Calculated properties

Formula, Symmetry, System, Method, Remark, Result
Co3Fe5Pt2, P4/mmm, -, DFT (LDA), -, magnetic moment 1.91 μB per atom
BiNaS2, R-3m, -, PBE+D3, -, volume 24.1 A^3/atom
Cd2F6Hg, P-3m1, -, DFT-r2SCAN, -, electron effective mass m* 0.42 m_0
V2O5, -, "sheet, +3% uniaxial strain along a shortest lattice vector", DFT-r2SCAN, -, ionization potential 9.12 eV
MoS2Te2W, Cm, biaxially strained by +0.75% in the (100) plane, r2SCAN+D3(BJ), -, calculated minimum vertical band gap 1.190 eV
NbSbSe2Te2, P-6m2, -, PBE+D3(BJ), -, "crystallographic density Dx 7.144 g/cm3; average nearest-neighbor distance ⟨dNN⟩ 2.840 angstrom; unit-cell edge length a 3.492 angstrom; c 13.81 angstrom; ⟨dNN⟩ (Sb site, 12-fold coordination) 3.283 angstrom"
C4MnSm, Pbam, -, DFT-PBE, 4f levels left out, "calculated k-mesh bandgap (can be wider than the actual bandgap, values under 0.1 eV given as 0) 0.00 eV"
BrCrS, -, "2D sheet, in-plane uniaxial ε = -1.2%, ⊥ shortest lattice translation", PBEsol+U, -, CBM depth below vacuum 5.88 eV